Calculated properties

| Compound | Symmetry | System | Functional | Remark | Result |
|---|---|---|---|---|---|
| B₄P₃Sb | Amm2 | - | PET-MAD-S 1.6+D3(BJ) (machine-learned potential) | without LO-TO splitting | highest zone-center phonon 800 cm⁻¹ |
| Cu₄SrBa | P6/mmm | - | WC | - | density of states within about 0.2 eV of the Fermi level 0.453 states/eV per atom |
| Mg₂GeSiN₄ | I4̄ | - | r2SCAN+D3(BJ) | - | volume 11 Å³ per atom |
| Al₄GaInN₃P₃ | Cm | - | r2SCAN | - | lowest optical phonon at the zone centre (negative if imaginary) 97.55 cm⁻¹ |
| NaLiCdSnTe4 | I-4 | - | HSE06 | - | theoretical band gap 2.1 eV |
| CuLaMgP₂ | P3m1 | - | PBEsol | - | formation energy -0.9 eV per atom |
| TiSSe | P3m1 | - | HSE06+D3(BJ) | - | theoretical band gap 0.0 eV |
| SnPtS2Te2 | P3m1 | -1% biaxial strain in the (0001) plane | rVV10 | doubtful: it relaxed to a cell whose proportions differ from the given one's by over 8% | density of states within about 0.2 eV of the Fermi level 0.408 states/eV per atom; energy relative to the unstrained cell 1.227 meV/atom; mean in-plane stress, positive in tension -0.772 GPa |